First-principles data

r2SCAN ΔSCF on r2SCAN+rVV10 geometries run on bare w-ZnO(10-10), surface Zn atom (bonded to 3 O, and to O of the adsorbate; level with the adsorbate-free surface's top heavy atom) beside reacted acetic acid (split into C2H3O2 (on Zn) and H (on O)), coverage 0.75 per nm² (remark: other products may be lower) finished: Zn 2p3/2 core-level shift with respect to the substrate line = 0.58 eV, ΔBE_initial(Zn 2p3/2) vs. substrate peak = 0.31 eV, ΔBE_final(Zn 2p3/2) vs. substrate peak = 0.27 eV
r2SCAN on HSE06 geometries run on rutile SnO2 in P42/mnm, Pd on Sn's site, charge +1, spin 1/2, about C2v symmetry, nucleus: Sn with 6 O at 2.02 to 2.27 Å, 2.27 Å from the atom with the most spin, mean of 2 alike finished: integrated spin magnetization in the atom's Voronoi volume = -0.004 electrons
r2SCAN+rVV10 run on zincblende ZnO with 2.08% of the anion sites occupied by Se, stress-free, Zn48O47Se cell (remark: not checked against measurements) finished: energy difference from the wurtzite phase, E − E_wurtzite = 15.5 meV per formula unit
RPBE on r2SCAN geometries run on purple gold (AuAl2) in Fm-3m, No. 225, tin at the aluminum position (SnAl), rich limits set by the pure elements or spontaneous vacancies, ignoring other compounds (remark: not checked against measurements) finished: defect formation energy of dissolved Sn, Au-rich chemical potentials, bulk Sn reference = 0.24 eV, defect formation energy of dissolved Sn, Al-rich chemical potentials, bulk Sn reference = 0.86 eV
HISS run on nitrogen substituting for oxygen near the interface of amorphous SiO2 on amorphous InGaZnO4, 1.3 Å into the amorphous InGaZnO4 from interface 1 (remark: one site in one model; a metastable level in HSE06; the same calculation in HSE06 missed its lab check) finished: Fermi level above the amorphous InGaZnO4 VBM at which charge states +1 and 0 have equal formation energy = 1.46 eV
r2SCAN run on amorphous In-Ga oxide (In:Ga = 1:5), 21 non-hydroxyl O atoms (those within 4 Å of the defect) at an O vacancy holding two H (charge +2; as one H on metal and a hydroxyl; the missing O was bonded to 3 Ga; nearest metals Ga at 1.8 Å, Ga at 2.1 Å, Ga at 2.1 Å, Ga at 3.1 Å and Ga at 3.6 Å) (remark: not checked against measurements; a learned potential made the glass; without the cell's charged background, about 0.2 eV higher per unit of positive charge) finished: average defect-induced change in the initial-state O 1s binding energy of the same atoms = 0.24 eV
RPBE//rev-vdW-DF2 run on CH2N* → CH2* + N* on the Ni/Si-terminated NiSi(010) surface (lattice parameters b < a < c) finished: activation energy (Ea) relative to the adsorbed reactant state = 1.35 eV
PBEsol ΔSCF on r2SCAN+rVV10 geometries run on HfO2(001) (monoclinic, aminated, 3.8 bridging NH2 + 3.8 bridging OH per nm²), F atom (in C4F5; bonded to C; F-C 1.36 Å) of reacted hexafluorobutadiene (split into C4F5 (on O) and F (on Hf)), coverage 0.95 per nm² (remark: its lab check passed, but had no case like this; the surface is metastable, as it has a lower form; other products may be lower; less sure, as electrons probably drifted into a level that the hole pulls down) finished: binding energy Eb of the fluorine 1s level with respect to the vacuum level of the surface without adsorbates (calibrated to one measured line) = 691.63 eV
rev-vdW-DF2//r2SCAN+rVV10 run on 4H-SiC(000-1):H (one H per top C atom) following adsorption of 4.1 HCl per square nanometre, removal of one surface atom as SiCl3(g), 0.98 nm² cell (remark: not checked against measurements; a rebuilt layer, which a real surface needn't reach; an upper bound; on the hexagonally stacked one of this polytype's two terraces) finished: removal energy at the easiest site found, with any ligands taken from the surface = 3.53 eV
optB86b-vdW on r2SCAN geometries run on Nb in Im-3m, dissolved Ag (remark: the same calculation in r2SCAN missed its lab check) finished: equilibrium interstitial diffusion activation energy Q, measured from its lowest-energy site = 4.06 eV
PBEsol on HSE06 geometries run on sapphire (aluminium oxide), complex formed by lanthanum at the aluminum position and silicon at the aluminum position (LaAl–SiAl), charge 0, spin 1/2, about C1 symmetry, nucleus: O with 3 Al at 1.81 to 2.01 Å, 2.35 Å from the atom with the most spin (remark: this charge is never the stable one) finished: ¹⁷O Fermi contact term = -96.5 MHz, axial component of the ¹⁷O hyperfine tensor, (A∥ − A_iso)/2 = -11.8 MHz, oxygen-17 quadrupole coupling constant (QCC) = 1.85 MHz, integrated spin magnetization in the atom's Voronoi volume = 0.092 electrons
r2SCAN run on hexagonal lanthanum(III) oxide in P-3m1, No. 164, complex formed by an interstitial hydrogen atom and an interstitial hydrogen atom (H_i–H_i), charge 0, C2h symmetry, local vibrational mode: the highest of 4, mainly a stretch of H-H finished: Δω_harm (H → D at both defect H atoms) = -1236.6 cm⁻¹, H/D wavenumber ratio in the harmonic approximation on deuteration of both of the defect's hydrogen atoms = 1.414
HSE06 run on zinc-blende gallium(III) arsenide in F-43m, No. 216, complex formed by an arsenic-on-gallium antisite defect and a gallium-on-arsenic antisite defect (AsGa–GaAs), charge +1, spin 1/2, about Cs symmetry, nucleus: As with 3 As at 2.47 Å and 1 Ga at 2.52 Å, part of the defect, 2.52 Å from the atom with the most spin (remark: probably depends on the cell's size; sensitive to the k-mesh; the isotropic part lacks core polarization; in a test radical the isotropic part was over 25% off the all-electron value) finished: ⁷⁵As principal hyperfine coupling constant of smallest magnitude = -37.8 MHz, ⁷⁵As A-tensor principal value (second largest in magnitude) = -39.8 MHz, largest-magnitude principal value of the ⁷⁵As hyperfine tensor = -39.8 MHz
transition-state theory on HSE06//r2SCAN+rVV10 run on single Ir adatom on a MoTe2 monolayer (remark: the same calculation in r2SCAN+rVV10 missed its lab check on barriers; the prefactor is assumed, and may be tenfold off) finished: jump rate per path along the easiest diffusion direction at 25 °C = 3.2e-07 s⁻¹, jump rate per path along the easiest diffusion direction at 100 °C = 0.0030 s⁻¹, jump rate per path along the easiest diffusion direction at 250 °C = 110 s⁻¹, jump rate per path along the easiest diffusion direction at 400 °C = 40000 s⁻¹
r2SCAN run on titanium silicocarbide (Ti3SiC2) in P6_3/mmc, No. 194, vacancy-mediated migration of antimony, on Si's site, paired with a vacancy of Si (remark: not checked against measurements; activation energies built on it missed their lab check) finished: migration energy in the (001) plane = 0.70 eV, E_saddle,max (solute hops) − E_min (solute–vacancy pair) = 0.70 eV
TASK run on N dangling bond (backed by two Si) with Se in place of the N near the interface of SiO2 on Si3N4, 4.4 Å into the amorphous Si3N4 from interface 1 (remark: one site in one model; the glass itself may hold the carrier; the same calculation in HSE06 missed its lab check) finished: Fermi level above the amorphous Si3N4 VBM at which charge states +1 and 0 have equal formation energy = 0.27 eV
r2SCAN run on amorphous In-Zn oxide (In:Zn = 1:2), O atom (bonded to 1 In and 3 Zn at 1.95 to 2.15 Å), defect-free, quenched sample 7 (remark: such values missed their lab check; a learned potential made the glass; the sign means little, as η is near 1) finished: C_Q(¹⁷O) = 1.90 MHz, electric-field-gradient (EFG) asymmetry η = 0.91
harmonic transition-state theory on RPBE//rev-vdW-DF2 run on breakup of surface-bound ScCl3 into an adsorbed ScCl2 fragment and one chlorine adatom on the scandium/silicon-terminated (010) face of ScSi (c the shortest axis, b the longest) finished: log10 of the rate constant of the forward reaction in s⁻¹ at 200 °C = 5.1, log10 of the rate constant of the forward reaction in s⁻¹ at 300 °C = 6.5, log10 of the rate constant of the forward reaction in s⁻¹ at 400 °C = 7.4, log10 kb (s⁻¹ per site, unit coverages) at 300 °C = 10.3, log10 γ at 300 °C, γ = reaction probability per gas-surface collision = 0.0
rev-vdW-DF2 run on H atom on the mixed Al/Rh-terminated RhAl(110) surface bearing 3.0 N(CH3)2/nm², 1.01 nm² cell (remark: this method missed its lab check on clean surfaces) finished: energy of formation from H2(g) = -0.49 eV, change in E_ads with respect to the pristine surface (positive = less strongly bound) = 0.01 eV
PBEsol run on adsorbed Co monomer on compressively strained Ti(0001) (1.5%, biaxial) (remark: the program warned about an electronic state; functionals disagree on its spin) finished: nearest-neighbour distance to Ti at the saddle point for the most facile hop = 2.16 angstrom, height above the topmost atom of the clean surface at the saddle point of the lowest-barrier hop = 1.53 angstrom, magnitude of the adatom's Hirshfeld magnetic moment (spin only) at the easiest hop's transition state = 0.04 μB
DD-PBE0 on HSE06 geometries run on rutile (titania), complex formed by gallium at the titanium position and an interstitial hydrogen atom (Ga_Ti–H_i), charge -1, spin 1/2, about C1 symmetry, nucleus: Ga with 6 O at 1.94 to 2.03 Å, part of the defect, 3.5 Å from the atom with the most spin (remark: the isotropic part lacks core polarization) finished: isotropic hf interaction constant a of ⁶⁹Ga = 1.73 MHz, axial hyperfine coupling constant b of ⁶⁹Ga (with A∥ = a + 2b) = 0.25 MHz
r2SCAN on HSE06 geometries run on zircon-type hafnium orthosilicate, complex formed by lanthanum at the hafnium position and lanthanum at the hafnium position (LaHf–LaHf), charge 0, spin 1, about C1 symmetry, nucleus: Hf with 8 O at 2.03 to 2.30 Å, 2.09 Å from the atom with the most spin (remark: the defect's images may have set the spin's place; the isotropic part lacks core polarization) finished: A_iso(¹⁷⁷Hf) = -7.96 MHz, ¹⁷⁷Hf dipolar HFC A_dip (A∥ = A_iso + 2A_dip) = -0.27 MHz
RPBE//r2SCAN+rVV10 run on α-cristobalite SiO2(101) with 4.9 single silanols per nm², reaction O-Pd(acac)* + N2H4 → O-Pd(NHNH2)* + Hacac (co-reactant's ligand exchange; following O-H* + Pd(acac)2 → O-Pd(acac)* + Hacac; the grafted Pd is bonded to one O and one OH of the surface), 1.63 nm² cell (remark: not checked against measurements) finished: reaction energy after byproduct desorption, relative to the separated reactants = 0.12 eV, reaction energy from separated reactants to separated products at the most favorable site found = -0.13 eV, energy change on going from infinitely separated reactants to surface-bound products, before any desorb = 0.39 eV, energy cost of releasing the product molecule from the surface into the gas phase = -0.27 eV
r2SCAN run on Al3 Ni2 in P-3m1, No. 164, vacancy-mediated migration of osmium, on Ni's site, paired with a vacancy of Ni (remark: this method missed its lab check) finished: activation energy for diffusion with a frozen-in vacancy concentration = 2.78 eV